Calculated properties

Co4Ni5PtCu2 (space group I4/mmm)
functional: hybrid DFT (HSE06)
net spin moment: 1.02 μ_B/atom

RuAg4 (space group R-3m)
functional: DFT (LDA)
net spin moment: 0.00 μ_B/atom

Ni2PtMn (space group P4/mmm)
functional: r2SCAN+SOC
net spin moment: 1.35 μ_B/atom

IrPdO4 (space group Cmmm), +0.75% biaxial strain in the (001) plane
functional: M06-SX
net spin moment: 0.18 μ_B/atom

Gd3ScO (space group Pm-3m)
functional: WC
remark: not the ground state
net spin moment: 4.32 μ_B/atom

CrAlCl6 (space group R-3)
functional: hybrid DFT (HSE06)
net spin moment: 0.38 μ_B/atom

V2SSeTe2 (space group P3m1)
functional: rVV10
net spin moment: 0.35 μ_B/atom

lanthanum cobalt oxide (space group Imma), on the lattice of LaAlO3
functional: DFT (r2SCAN)
net spin moment: 0.28 μ_B/atom
experiment: LaCoO3 (perovskite, pseudocubic): saturation moment per atom 0.7 μB (10 K, per Co, at 25 kOe in plane; epitaxial film, tensile-strained on SrTiO3/Si(100), SQUID magnetometry)

MgRuGe2O6 (space group C2/m), on the lattice of MgRuPb2O6
functional: MVS
net spin moment: 0.13 μ_B/atom

FeCo2AlC (space group P4/mmm), -2% biaxial strain in the (100) plane
functional: revTPSS
net spin moment: 0.27 μ_B/atom

InGaAlVAs4 (space group Pm)
functional: DFT (LDA)
net spin moment: 0.25 μ_B/atom

K2CoF2Br2 (space group C2/m)
functional: DFT-PBEsol
net spin moment: 0.43 μ_B/atom

ZnMnF6 (space group R-3), on the lattice of ZnIrF6
functional: r2SCAN+rVV10
net spin moment: 0.38 μ_B/atom
experiment: unstrained ZnMnF6 (LiSbF6 type, R-3): saturation moment per atom 0.359 μB (4.2 K, magnetization vs 1/H)

Mn2CuGe (space group P4/mmm)
functional: DFT (r2SCAN)
net spin moment: 1.58 μ_B/atom

InMnVH6 (space group P312)
functional: rMGGAC
remark: doubtful
net spin moment: 0.11 μ_B/atom

Ca2VO3 (space group Immm), +1.6% uniaxial strain along [010]
functional: HLE16
net spin moment: 0.00 μ_B/atom